With DFT-r2SCAN, we obtain for ordered RuAs$_{0.5}$P$_{1.5}$ [No. 6] a largest squared electromechanical coupling factor for thickness-shear vibration of 0.0 %, a maximum e$_{31}$,f of a clamped film of 0.11 C m⁻² and a largest piezoelectric energy harvesting (PEH) figure of merit of 0.05 GPa.
Calculations on ordered Mg$_{0.75}$Cd$_{0.25}$Te [No. 215] with r2SCAN+rVV10 yield an average vibrational frequency of the magnesium atoms of 228 cm-1, an average vibrational frequency of the cadmium atoms of 94 cm-1 and an average vibrational frequency of the tellurium atoms of 97 cm-1.
Calculations on Cu2CdGeSeS3 [Cm] with DFT-r2SCAN (remark: signs depend on the cell's orientation) yield an e$_{31}$ of 0.16 C m⁻², an e$_{32}$ of -0.09 C m⁻², an e$_{33}$ of 0.07 C m⁻² and an e$_{35}$ of 0.00 C m⁻².
With r2SCAN+U, we obtain for CoFeF4 [P21/c] (at 300 K) a phonon frequency below which 50% of the heat is carried for a grain size of 100 nm of 96 cm-1 and a phonon frequency below which 90% of the heat is carried for a grain size of 100 nm of 215 cm-1.
Calculations on hole carriers in BaH$_4$Mg [No. 63] with r2SCAN + spin-orbit coupling yield a maximum PF/τ at 300 K of 3.1 ×10¹⁰ W/(m K² s), a maximum PF/τ at 600 K of 8.5 ×10¹⁰ W/(m K² s) and a maximum PF/τ at 900 K of 15 ×10¹⁰ W/(m K² s).
With HSE06 + spin-orbit coupling, we obtain for hole carriers in ordered BaSe$_{0.8}$S$_{0.2}$ [No. 71] a thermopower S with 1e+18 carriers/cm³ at 600 K of 651 μV K⁻¹, a thermopower S with 1e+19 carriers/cm³ at 600 K of 453 μV K⁻¹, a thermopower S with 1e+20 carriers/cm³ at 600 K of 263 μV K⁻¹ and a thermopower S with 1e+21 carriers/cm³ at 600 K of 115 μV K⁻¹.
Calculations on GeHfO$_4$ [No. 141] with DFT-r2SCAN yield an energy above the hull (EAH) of 20 meV atom⁻¹, a cohesive energy of the solid of 6.41 eV atom⁻¹, a mass density of 7.52 g cm⁻³ and a formation energy per atom including spin-orbit coupling of -2.804 eV atom⁻¹.
Calculations on CaF$_6$Pd [No. 163] with DFT-HSE06 yield an electronic part of the relative permittivity (ε$_{el}$) of 2.47, an optical refractive index of 1.57, a birefringence of 0.024, a normal-incidence reflectance below the band gap of 0.049 and an electronic part of the polarisability (α$_{el}$) of 8.84 Å³ per formula unit.
Calculations on Ca$_2$ClN [No. 166] (calculated at 300 K) with DFT-r2SCAN yield a median speed of the phonons responsible for heat conduction along the hardest heat-flow direction of 2.3 km s⁻¹ and a median relaxation time of heat-carrying phonons along the lowest-κ direction of 6.2 ps.
Calculations on CuInMg$_2$Se$_4$ [No. 8] with r2SCAN + spin-orbit coupling (remark: The undoped crystal's own electrons and holes change the coefficient by 10 μV/K or more up to 10¹⁸ per cm³ at 300 K, up to 10¹⁹ at 600 K and up to 10²⁰ at 900 K, and the second set's often at heavier doping and lower temperature too. Those values, of which some even have their sign reversed, hang on the gap, and on giving electrons and holes the same relaxation time. r2SCAN usually makes a gap too narrow. HSE06 gives these bands a gap of 1.02 eV) yield an electrical conductivity divided by relaxation time (undoped, third-best conducting axis, 300 K) of 0.0084 ×10¹⁸ per Ω m s, an electrical conductivity divided by relaxation time (undoped, third-best conducting axis, 600 K) of 0.24 ×10¹⁸ per Ω m s and an electrical conductivity divided by relaxation time (undoped, third-best conducting axis, 900 K) of 0.83 ×10¹⁸ per Ω m s.
Calculations on Rb2Hg7 [P-3m1] with DFT-r2SCAN yield an ω$_p$ (E ∥ a) of 3.5 eV and an ω$_p$ (E ∥ c) of 3.5 eV.
Calculations on conduction electrons in half-Heusler ErPdSb with DFT-HSE06 yield a thermopower S with 1e+18 carriers/cm³ at 300 K of -581 μV K⁻¹, a thermopower S with 1e+19 carriers/cm³ at 300 K of -383 μV K⁻¹, a thermopower S with 1e+20 carriers/cm³ at 300 K of -190 μV K⁻¹ and a thermopower S with 1e+21 carriers/cm³ at 300 K of -46 μV K⁻¹.
With r2SCAN+rVV10, we obtain for FeRbS$_2$ [No. 15] (calculated at 600 K) an a-axis lattice thermal conductivity of a single 100 nm grain of 0.69 W m-1 K-1, a b-axis lattice thermal conductivity of a single 100 nm grain of 0.41 W m-1 K-1 and a lattice thermal conductivity along the c axis within a single 100 nm grain of 1.9 W m-1 K-1.
Calculations on BaPtSi$_3$ [No. 107] with DFT-r2SCAN yield a phonon energy ħω below which 50% of the resistivity ρ(77 K) arises of 14 meV.
With DFT-r2SCAN, we obtain for Ag$_3$F$_7$Si [No. 8] an electron Fröhlich coupling constant of 4.66, a binding energy of the electron polaron of 142 meV, an electron effective mass including polaronic renormalisation of 2.0 m0, a valence-band Fröhlich constant of 14.8 and an averaged LO-phonon energy E$_{LO}$ of 28 meV.
Calculations on ordered Ga$_{0.5}$Al$_{0.5}$N [No. 26] with DFT-r2SCAN yield a Fröhlich α for holes of 1.6 and a Fröhlich coupling constant α$_e$ of 0.58.